{"compound": "Pd6In5Sn3", "space_group": "No. 8", "method": "r2SCAN", "ρ [g/cm³]": 8.836, "average nearest-neighbor distance [angstrom]": 2.718, "unit-cell parameter a [angstrom]": 19.52, "b [angstrom]": 4.156, "c lattice constant [angstrom]": 7.327, "conventional unit cell angle β [deg]": 97.40}
{"compound": "Os2AlInO8", "space_group": "P-1", "method": "r2SCAN", "ρ [g/cm³]": 8.277, "average nearest-neighbor distance [angstrom]": 1.934, "unit-cell parameter a [angstrom]": 4.616, "b [angstrom]": 5.510, "c lattice constant [angstrom]": 5.515, "mean interatomic distance between aluminum and its 6 nearest neighbouring atoms [angstrom]": 1.925}